| Compound | Symmetry | Case | Method | Result | measured |
|---|---|---|---|---|---|
| Pt₂TeBr₂ | I4̄m2, #119 | temperature: 300, carriers: electrons, doping: 19 | derived from HSE06 and from r²SCAN's bands with HSE06's correction to the gap (with spin-orbit coupling) | calculated band-gap energy (incl. SOC) 1.83 eV | - |
| AlSb | - | - | HSE06 | calculated band gap 1.76 eV | band gap = 1.62 eV (300 K) |
| Ga3AsO6 | P-3 | - | PBE0 | Eg^PBE0 5.73 eV | - |
| BiCl | C2/m, #12 | - | HSE06 | calculated smallest direct gap 0.82 eV | - |
| Re₃B | C2/m, #12 | - | r2SCAN | enthalpy of formation -0.23 eV atom⁻¹ | - |
| Ba₆N₃H₂I | P3̄m1, #164 | - | r²SCAN+rVV10 | highest value of the Brillouin figure n⁷p²/(ρv) 2549 10⁻⁹ m² s/kg; pressure derivative of the average refractive index (dn/dP) 26.49 10⁻³ per GPa; highest photoelastic stress coefficient 63.9 per TPa; maximum acousto-optical figure of merit n⁶p²/(ρv³) for longitudinal sound waves 47.43 10⁻¹⁵ s³/kg | - |
| YCBr | C2/m, #12 | wavelength: 633, thickness: 10 | PBE | minimum principal-axis plasma energy ħω_p,min 0.18 eV; width of the transparency window above the lowest plasmon 0.00 eV; reflectivity R(λ = 633 nm) 34 %; plasmonic quality factor −ε1/ε2 at 633 nm 0.00; lightness in CIE L*a*b* colour space 56; red–green coordinate a* 16 | - |
| Zn(CN)(NH₂) | Pmc2₁, #26 | - | r²SCAN+rVV10 | volume 11.4 Å3/atom | - |
| RbCaAs | P4/nmm, #129 | - | r2SCAN | net spin moment 0.00 μB per atom | - |
| Ca2BCF3 | P4/nbm | - | r²SCAN+rVV10 | volume 12.2 Å3/atom | - |
| LaRuBN | P4/nmm, #129 | - | r2SCAN | mass per unit volume 7.81 g/cc; decomposition energy (negative if stable) 14 meV per atom; DOS at the Fermi level 0.46 per eV per atom | - |
| 1T-LiTiS2 | P-3m1 | - | r²SCAN+rVV10, from the optical spectrum | ħω_p (Drude) 2.55 eV | - |
| I₃Cl | Pmmn, #59 | - | r²SCAN+rVV10 | enthalpy of formation -0.14 eV atom⁻¹ | - |
| CsTi₂Cu₂As₃ | P4̄m2, #115 | - | r2SCAN | mass per unit volume 5.42 g/cc; decomposition energy (negative if stable) 91 meV per atom; cohesive energy 3.89 eV atom⁻¹; DOS at the Fermi level 0.51 per eV per atom | - |
| Li₂Mg₂HgCd₅ | R3̄m, #166 | - | r2SCAN | net spin moment 0.00 μB per atom | - |
| KNaHg₂F₆ | R3, #146 | - | r²SCAN+rVV10 | volume 16.0 Å3/atom | - |
| ScNbRhH₂ | P4/nmm, #129 | - | r2SCAN | enthalpy of formation -0.56 eV atom⁻¹ | - |
| Na₃SBr | R3c, #161 | - | PBEsol | enthalpy of formation -1.21 eV atom⁻¹ | - |
| AcPtSb | F4̄3m, #216 | - | r2SCAN | calculated band gap 0.00 eV | - |
| Ag₂ZnCl₆ | C2, #5 | - | r²SCAN+rVV10 | volume 23.1 Å3/atom | - |
| Li₁₅Mg₆Cu₁₅Sb₄ | R3̄m, #166 | wavelength: 555, thickness: 10 | PBEsol | minimum principal-axis plasma energy ħω_p,min 0.50 eV; principal plasma energy ratio ħω_p,mid/ħω_p,max 1 | - |
| Cs3BaF5 | P-6m2 | - | r2SCAN | static dielectric constant ε0 10.8 | - |
| Li₅CdO₃ | P2/c, #13 | - | HSE06 | calculated smallest direct gap 2.40 eV; mass per unit volume 3.39 g/cc; decomposition energy (negative if stable) 37 meV per atom | - |
| Sn₂OClF | Cmme, #67 | - | r²SCAN+rVV10 | net spin moment 0.00 μB per atom | - |